Calculated properties

Calculations on LaZnAl (110) [#12] (11.8 Å film) with r2SCAN+SOC yield a calculated VBM–CBM gap of 0.00 eV. With HSE, we obtain for Zn8N4HF3 [#21] a calculated VBM–CBM gap of 2.54 eV.